Simulation summary

Calculations on Ga2AlAs2Sb [Cm] (-1.5% uniaxial strain along [001]) with PET-OMAD-S+D3(BJ) (machine-learned potential) yield a ΔE vs. the undeformed cell of 0.994 meV/atom and a tension-positive uniaxial stress of -0.883 GPa. Calculations on tetragonal YOCl [P4/nmm] (+1.12% shear strain between [001] and [100]) with DFT (LDA) yield a ΔE vs. the undeformed cell of 0.221 meV/atom and a τ_shear of 0.401 GPa. Calculations on t-HfO2 (-2% biaxial strain in the (001) plane) with CHGNet 0.3.0 (machine-learned potential) yield a ΔE vs. the undeformed cell of 14.05 meV/atom and an average in-plane stress (tensile positive) of -9.965 GPa. Calculations on TiWSi4 [Amm2] (-3.6% biaxial strain in the (001) plane, other dimensions held) with DFT-r2SCAN (remark: doubtful) yield a ΔE vs. the undeformed cell of 47.06 meV/atom. Calculations on CsBa2AsBr2 [P-6m2] (-0.75% biaxial strain in the (0001) plane) with DFT-PBE yield a ΔE vs. the undeformed cell of 0.662 meV/atom and an average in-plane stress (tensile positive) of -0.338 GPa. Calculations on PtSn4 [Ccce] (+1.5% uniaxial strain along [001]) with DFT-PBEsol (remark: doubtful: the k-mesh, or the interpolation on it, may be too coarse) yield a ΔE vs. the undeformed cell of 1.674 meV/atom and a tension-positive uniaxial stress of 1.635 GPa. Calculations on Zr2TiN3 [P-3m1] (-0.5% biaxial strain in the (0001) plane) with MACE-MPA-0 (machine-learned potential) yield a ΔE vs. the undeformed cell of 0.757 meV/atom and an average in-plane stress (tensile positive) of -2.136 GPa. With GFN1-xTB (tight binding), we obtain for In2GaN3 [Cm] (-1% biaxial strain in the (010) plane) a ΔE vs. the undeformed cell of 1.465 meV/atom and an average in-plane stress (tensile positive) of -1.506 GPa.